At the HSE03 level, As substituting for S ($\mathrm{As_{S}}$) in a sheet of copper tungsten sulfide (6.25% As doping) (remark: doubtful) shows an electron affinity of 5.27 eV.

At the PBE+D3 level, the (001) surface of K3Cl2Br (Immm) (20.7 Å film) shows an electron affinity of 1.42 eV.